DFT results

1. P42/nmc-phase HfO₂ whose cation sites are 12.5% V and whose anion sites are 6.25% N, stress-free, one quasi-random Hf28V4O60N4 cell: HSE06 on r²SCAN+rVV10 geometries (remark: not checked against measurements; the tetragonal cell is distorted, and is tetragonal only on average) HOMO energy relative to the polar Pca2_1 phase, anion-aligned -0.04 eV, conduction band edge relative to that of the polar Pca21 phase, with levels aligned at the anions -0.05 eV
2. HfO₂(001) (monoclinic, clean surface), ordered monolayer of the carboxylic acid C12H24O2 (R-COOH → RCOO* + H*, R = undecyl, H* on a surface anion), 3.79 molecules per nm², 1 per cell: r²SCAN+rVV10 on rev-vdW-DF2 geometries (remark: not checked against measurements; includes a rearrangement of the surface) ΔE_rxn per molecule (vs uncoated surface + gas, negative if favourable) -3.55 eV
3. TiO₂ in its anatase form, (112) film at +2% biaxial strain, space group C2/c, the ideal anatase cell's axes a ≤ b, single domain at 0 K and fixed strain: DFT (PBEsol) (remark: the same calculation in r2SCAN+rVV10 missed its lab check) lowest principal static dielectric constant 30.5, middle eigenvalue of ε_static 67.4, largest principal component of the total (electronic + ionic) static dielectric tensor 75.9
4. Al(N(CH₃)₂)(C₂H₅) adsorbed on Al/Sc-terminated Al₃Sc(111): rev-vdW-DF2 d(C–N) in the adsorbate 1.48 Å
5. IGZO (#160), K replacing Zn: DD-RSH-CAM (remark: a lower state may be missing; a further charge may be stable; this method missed its lab check) minimum stable charge state -1 e
6. (0001) surface of β-Si₃N₄ bearing 6.0 NH₂ and 6.0 NH per square nanometer, band of the N-H stretch of weakly hydrogen-bonded NH bonded to two Si (one mode per cell) at the reacting site before the step N-MoF5* + N2H4 → N-MoF4(NHNH2)* + HF (earlier: MoF6 binds at N-H and loses F as HF; one surface proton had also moved), 1.5 nm² cell: DFT (PBEsol) (remark: such values missed their lab check in r2SCAN+rVV10) ν̃_harm 3120 cm-1
7. the gas-phase dissociation Ga(SiMe3)Cl2 → GaCl2 + SiMe3: r²SCAN-D4//ωB97X-D3(BJ) (remark: not checked against measurements) D_0 2.96 eV
8. a-SiO₂ with a surface OH coverage of 4.1 per nm², reaction O-H* + HfCp2Me2 → O-Hf(C5H5)Me2* + CpH (HfCp2Me2 = bis(cyclopentadienyl)dimethylhafnium), 1.45 nm² cell: ωB97M-V//r²SCAN+rVV10 (remark: r2SCAN+rVV10 missed its lab check on barriers; one patch of a glass that a learned potential made; the saddle may be that of another motion; the slab has a lower form) transition-state energy relative to the adsorbed state 1.75 eV, saddle-point energy relative to the isolated reactants 0.45 eV
9. Σ73 (981)[-111] symmetric tilt grain boundary in fcc Al: DFT (PBEsol) (remark: the same calculation in r2SCAN missed its lab check; a lower structure may exist; may depend on the cell's size) σGB (grain boundary energy) 0.357 J/m2
10. gas-phase reaction SbMe2 → SbMe + Me: a collision-limit estimate on PBE0-D3(BJ) (remark: not checked against measurements) upper-bound log10 k(p→∞) at 200 °C, with k in s⁻¹ -7.3, upper-bound log10 k(p→∞) at 300 °C, with k in s⁻¹ -3.0, upper-bound log10 k(p→∞) at 400 °C, with k in s⁻¹ 0.0
11. HN(CH₃)₂/θ-CuAl₂(001) (Al-terminated): r²SCAN+rVV10//rev-vdW-DF2 (remark: the same calculation in rev-vdW-DF2 missed its lab check) surface binding energy of the adsorbate, Eb (negative if bound) -1.32 eV, reaction energy to form it from the gases CH₄, NH₃ and H₂ 0.79 eV
12. diamond cubic elemental silicon (#227), interstitial Fe atom, in its lowest form at each charge: HSE06 hybrid DFT V_rel (q = +1, EF = VBM) 5.6 Å3, ΔV_rel (q = +1, EF = EC) 2.7 Å3, strain derivative of the defect formation energy, dE_f/dε, for biaxial tension in the (001) plane, q = +1, EF at the VBM -43 meV/%, rate of change of the formation energy with uniaxial-stress tensile strain along [110], q = +1, Fermi energy at the valence band edge, lowest value over orientations -24 meV/%, formation energy change per unit tensile strain under [110] uniaxial stress, highest value over orientations, q = +1, EF at the valence band maximum -16 meV/%
13. the reaction CH3CHO* → CH2CHO* + H* on Mo(110): RPBE//rev-vdW-DF2 energy barrier for the surface reaction from the adsorbed initial state 0.45 eV, transition-state energy relative to the gas-phase reactant -0.69 eV
14. Ge–H bond cleavage by F⁻ in the germanium cluster model Ge(GeH₃)(OH)₂–H in aqueous solution, 3 further explicit waters, etchant at 1 mol/L, associative path: LC-ωPBE-D3(BJ)/SMD//B3LYP-D4 (remark: this method missed its lab check) Gibbs free energy of the reactant complex relative to the separated reactants at 25 °C 33.3 kJ mol⁻¹, free energy of the Ge–F bond-forming transition state TS1 relative to the isolated reactants at 25 °C 54.2 kJ mol⁻¹, Gibbs free energy at 25 °C of adduct intermediate Int1 referenced to the infinitely separated reactants 51.3 kJ mol⁻¹, Gibbs free energy of TS2 (Ge–H bond cleavage) relative to the separated reactants at 25 °C 142.2 kJ mol⁻¹, second-intermediate free energy referenced to the free reactants (bond broken, entering group bonded to the centre, 25 °C) 142.4 kJ mol⁻¹, ΔG(TS3, 2 H transfers) vs. separated reactants at 25 °C 154.1 kJ mol⁻¹
15. the reaction Ni(CH3)Cl* + H* → NiCl* + CH4* on Al/Ni-terminated NiAl(110): r²SCAN+rVV10//rev-vdW-DF2 (remark: this method puts whole depositions too far uphill) surface reaction energy ΔE, each adsorbate in its own cell 0.00 eV
16. clean Ir(111) surface after uptake of 5.2 I atoms/nm², reaction I(g) → I(surface), 0.76 nm² cell: r²SCAN+rVV10 (remark: this method missed its lab check) cumulative average reaction energy up to this coverage, starting from zero -3.18 eV
17. WF₆ adsorbed on hydroxylated rutile SnO₂(110), with 4.7 terminal OH and 4.7 bridging OH per nm², coverage 0.78 per nm², intact: r²SCAN+rVV10 deformation energy of the surface 1.01 eV, adsorbate preparation energy 1.93 eV, interaction energy between the deformed adsorbate and the deformed surface -3.58 eV, nonlocal dispersion contribution to the adsorption energy -0.36 eV
18. As diffusion along the Σ5 (310)[001] symmetric tilt grain boundary in fcc Cu: r2SCAN meta-GGA (remark: this method missed its lab check) Q along [001] (formation + migration) 0.91 eV, Q along [13̄0] (formation + migration) 1.19 eV, activation energy in the easiest direction minus the bulk value -0.73 eV, effective boundary activation energy with segregation, Qgb + E_seg, minus the bulk activation energy (lowest-Q direction) -1.39 eV
19. gas-phase dissociative electron attachment e⁻ + Mo(NtBu)2H2 → Mo(NtBu)2H + H⁻: r²SCAN-D4//ωB97X-D3(BJ) (remark: not checked against measurements) thermodynamic energy threshold E_thr at 0 K 2.36 eV
20. the gas-phase dissociative ionization e⁻ + IrH3 → IrH2 + H⁺ + 2 e⁻: CCSD(T)//ωB97X-D3(BJ) (remark: not checked against measurements) thermodynamic energy threshold E_thr at 0 K 16.82 eV
21. alpha-Al2O3 (R-3c), Mg on Al's site next to interstitial H, charge 0, C1 symmetry, local vibrational mode: the highest of 3, mainly a stretch of O-H: r2SCAN meta-GGA (remark: rough, as the stretch pulls hard on its neighbours) H→D isotope shift of the defect's harmonic vibrational frequency -836.2 cm-1, ratio of harmonic wavenumbers before and after replacing the H atom in the defect with deuterium 1.371, harmonic isotopic shift on replacing ¹⁶O with ¹⁸O at a site 1.00 Å from the defect's H -10.4 cm-1
22. 4H-SiC(0001) with one OH bonded to every surface silicon atom, etch step (*C)3Si(OH) + HF(g) + HF(g) → (*C)2SiF(OH) + *CH + HF(g) (HF breaking the Si-C back bond, with a second HF as the proton's relay), 0.98 nm² cell: transition-state theory on rev-vdW-DF2//r²SCAN+rVV10 (remark: r2SCAN+rVV10 missed its lab check on barriers; on the hexagonally stacked one of this polytype's two terraces) log10 of the rate constant in s⁻¹ for reaction from the adsorbed state at 25 °C -42.4, log10 of the rate constant in s⁻¹ for reaction from the adsorbed state at 250 °C -18.9, log10 of the rate constant in s⁻¹ for reaction from the adsorbed state at 600 °C -6.4
23. the gas-phase dissociative electron attachment e⁻ + RuOF → RuO + F⁻: CCSD(T)//ωB97X-D3(BJ) (remark: not checked against measurements; some of this molecule's thresholds have a large triples correction; a ground state's spin is unsure) thermodynamic energy threshold E_thr at 0 K 1.50 eV
24. monoclinic (P21/c) ZrO2 with Ti on 6.25% of the cation sites, clamped to the polar phase's (001) plane at 0% biaxial strain, in its own lowest orientation, one quasi-random Zr30Ti2O64 cell: DFT-LDA (remark: not checked against measurements) min(apc, bpc, cpc) 4.995 Å, median of the three pseudocubic lattice parameters 5.201 Å, pseudocubic long-axis length 5.215 Å
25. gaseous SiMe2Ph⁻, singlet, anion of: dimethyl(phenyl)silicon: ωB97X-D3(BJ) Hirshfeld charge of the silicon atom -0.12 e, Hirshfeld charge on each CH3 ligand -0.24 e, Hirshfeld charge on the phenyl ligand -0.40 e
26. a 2-atom Au cluster on bare cubic TaN(100), distorted, lowest heaped or upright form: DFT (PBEsol) (remark: the heaped form may be barely stable, or a saddle; a soft, vacancy-free slab, unlike the real crystal) shortest Au-Au distance in the cluster 2.54 Å, closest contact with a surface Ta atom 2.74 Å, sum of the Bader charges of the cluster atoms -0.75 e, ms of the cluster (Hirshfeld, net) 0.0 μ_B, cluster–support adhesion energy, E_adh (gas-phase cluster fixed in the adsorbed geometry as reference, positive for binding) 2.50 eV
27. bixbyite diindium trioxide, O self-interstitial, net spin 1 μB at charge -1 and 0 μB at charge -2: r2SCAN meta-GGA (remark: one charge is never the lowest (negative U)) mass-weighted atomic displacement between the relaxed -1 and -2 charge states 3.11 amu^½ Å, largest atomic displacement between the -1 and -2 charge states 0.20 Å
28. ditantalum silicide (#140): PBEsol + Boltzmann transport (remark: the same calculation in r2SCAN missed its lab check) a-axis electron mean free path at 295 K, ρλ/ρph 4.34 nm, electron mean free path in the c direction at 295 K, as the ρλ product over the electron-phonon resistivity 5.21 nm, current-weighted electron MFP along a at 295 K 4.93 nm, electron mean free path along [001], weighted by contribution to the current, at 295 K 6.03 nm
29. wurtzite-type GaN(0001) capacitor with C-terminated TaC(111) electrodes at zero bias, 8 cation planes thick, rock-salt TaC strained to fit the film, single domain: r²SCAN+rVV10 (remark: this method missed its lab check; an interface reacted; includes any change in the interface's bonding) ΔΦB for electrons (P away from electrode − P toward electrode) -0.90 eV, n-type SBH difference between polarization states (away from minus toward the electrode, scaled to large film thickness) -0.87 eV, effective screening length λ -0.029 Å
30. isolated Be⁰–Lu⁰ atom pair, lowest electronic state found, head-on collision, by centre-of-mass energy: scalar-relativistic r²SCAN (remark: not checked against measurements) classical turning point at 1 eV 1.897 Å, classical turning point at 3 eV 1.688 Å, classical turning point at 10 eV 1.332 Å, classical turning point at 30 eV 1.056 Å, classical turning point at 100 eV 0.792 Å, classical turning point at 300 eV 0.572 Å
31. wurtzite aluminium nitride, Ni replacing Al, net spin 2 μB at charge -1 and 1 μB at charge -2: HSE06 hybrid DFT mass-weighted atomic displacement between the relaxed -1 and -2 charge states 1.37 amu^½ Å, largest atomic displacement between the -1 and -2 charge states 0.14 Å
32. gaseous SiMe2Ph, name: dimethyl(phenyl)silicon: ωB97M-V//ωB97X-D3(BJ) (remark: not checked against measurements) ionisation energy (vertical) 6.71 eV, IE_ad 5.76 eV, vertical EA 0.64 eV, adiabatic electron affinity 1.20 eV, vertical electron detachment energy of the anion 1.70 eV